First-principles data

LAK on r2SCAN geometries predicts that an In atom (bonded to 6 O; 3.77 Å from the defect) at an O vacancy (charge +2; the missing O was bonded to 1 In, 1 Ga and 1 Zn; nearest metals Ga at 2.1 Å, Zn at 2.1 Å, In at 2.2 Å, Ga at 3.1 Å and Ga at 3.3 Å) in amorphous In-Ga-Zn oxide (In:Ga:Zn = 3:2:1) (remark: such values missed their lab check, which had only other elements; a learned potential made the glass; the sign means little, as η is near 1) has a ¹¹⁵In nuclear quadrupole coupling constant (C_Q) of 275 MHz.
LAK on r2SCAN geometries gives an In atom (bonded to 5 O and 1 H; to 5 O without the defect; 2.18 Å from the defect) at an O vacancy with one H 2.5 Å away (charge -1; as H on metal; the missing O was bonded to 3 In; the metals nearest to the vacant site are In at 1.7 Å, In at 2.0 Å, In at 2.5 Å, In at 3.3 Å and In at 4.0 Å) in a-In2O3 (remark: such values missed their lab check, which had only other elements; a learned potential made the glass; it may ionize in a larger cell; metals trap two of the electrons, and in HSE06 such forms are almost never as stable as charge +1) a ¹¹⁵In nuclear quadrupole coupling constant (C_Q) of -130 MHz.